First-principles data

Compound  System  Method  Lowest q = 0 optical phonon frequency ν_opt (minus sign if imaginary) [1/cm]  Mean κ_lat (T = 300 K) [W/m·K]  Average κL at 300 K (isotopically pure) [W/m·K]
gamma-GeSi2N4  under 2.5 GPa  DFT-PBEsol  260.4  96.15  106.2